Simulation summary

compound, system, method, remark, adsorption energy before reaction (negative if bound) [eV], reaction energy (from the separated reactants to the separated products) [eV], "reaction energy (from the separated reactants to the separated products, at the best site found) [eV]", "reaction energy (from the separated reactants to the adsorbed products, before desorption) [eV]", desorption energy of the gaseous product [eV]
α-cristobalite SiO2(101) with 4.9 single silanols per nm², "reaction O-BF2* + H2O → O-BF(OH)* + HF (co-reactant's ligand exchange; following O-H* + BF3 → O-BF2* + HF; the grafted B is bonded to one O of the surface), 1.63 nm² cell", HSE06-D3(BJ)//r2SCAN+rVV10, not checked against measurements, -0.92, 0.02, -0.09, -0.46, 0.48